First-principles data

LDA on r2SCAN+rVV10 geometries gives an unsupported (001) thin film of I41/amd anatase TiO₂ with a thickness of 6 metal-atom layers (2 by 2 cell, each surface having taken up 3 H₂O for every 57 Å²) (remark: not checked against measurements; these methods wrongly put other TiO2 phases below rutile) an energy relative to the bulk rutile (P42/mnm) phase and free H2O at 0 K of -31.1 meV per cation and an energy of the crystal that it was cut from relative to the bulk rutile (P42/mnm) phase of -35.8 meV per cation.